First-principles data

CsO3Cl (space group No. 160) by SCAN => directional harmonic mean hole mass ⟨1/mh*⟩⁻¹ 3.081 m_e
BaAl4 (space group I4/mmm), +0.75% biaxial strain in the (001) plane by PET-OMAD-S (machine-learned potential) (remark: without LO-TO splitting) => top zone-centre optical mode 318 cm^-1
TaTiCo6 (space group No. 25), biaxial ε∥ = -1%, (001) plane by r2SCAN meta-GGA (remark: doubtful) => net spin moment 0.9 μ_B/atom
MoAlO2 (space group No. 166) by r2SCAN meta-GGA => enthalpy of formation -1.7 eV per atom
chalcopyrite MgSnSb2 by r2SCAN meta-GGA => bulk modulus K 41 GPa
La6Co2Pd (space group No. 163) by DFT (PBEsol) => volume per atom 30 Å3/atom
Ti3Mg5 (space group No. 47) by PET-OMat-S (machine-learned potential) => bulk modulus K 55 GPa
OsO4 (space group No. 121) by rev-vdW-DF2 (remark: doubtful) => directional harmonic mean hole mass ⟨1/mh*⟩⁻¹ 4.596 m_e
Al6N5As (space group No. 146), biaxial ε∥ = -0.5%, (0001) plane by DFT (PBEsol) => effective mass of electrons 0.24 m_e
BaMoO4 (space group I41/a), at 16 GPa by r2SCAN meta-GGA => volume per atom 14 Å3/atom
L12 TiPd3, ε_biax = +2.4% in the (111) plane, all other strains zero by DFT (PBEsol) (remark: without LO-TO splitting) => top zone-centre optical mode 202 cm^-1
Mg6SSeTe4 (space group No. 156), under +2.25% shear between [0001] and [11-20] by mBEEF => calculated VBM–CBM gap 2.7 eV
La3Ni2O6 (space group No. 139), biaxial ε∥ = -2.4%, (001) plane by PBEsol+DMFT => largest local d moment surviving at long times in the paramagnet 0.309 μB, largest equal-time local magnetic moment of any d shell 1.020 μB, quasiparticle mass renormalisation 2.250
Sr3NiBi2O9 (space group No. 164) by revTPSS (remark: doubtful: it includes the strain energy of another functional's geometry) => enthalpy of formation -1.7 eV per atom
ordered Mg1.5Cd0.5Hf2Pd3 (space group No. 6) by DFT (PBEsol) => volume per atom 18 Å3/atom
ScTiFe2C (space group No. 123) by r2SCAN meta-GGA (remark: doubtful: a missing or small moment may come from starting with too little spin, or none) => enthalpy of formation 0.1 eV per atom